Computed values

Mg3Y3AuSi2 (space group P-62m)
functional: DFT-LDA
remark: doubtful: it includes the strain energy of another functional's geometry
formation energy per atom: -0.7 eV per atom